DFT results

r²SCAN predicts that ordered HfSb0.5As0.5 [No. 194] has a resistivity times mean free path along worst axis of 50.4 ×10⁻¹⁶ Ω m². r²SCAN gives Mg2AgIn2 [Amm2] a resistivity times mean free path along worst axis of 11.6 ×10⁻¹⁶ Ω m².